First-principles data

## hexagonal GaN, Ru in an interstitial position, charge 0, atom: Ru with 3 N at 1.82 to 2.25 Å and 6 Ga at 2.25 to 2.73 Å, part of the defect
HSE06 ΔSCF on r²SCAN geometries results
remark: such values missed their lab check, which had only other elements; the ground state's spin is unsure
Ru 3d core-level shift with respect to Ru_Ga in the +1 charge state: -3.53 eV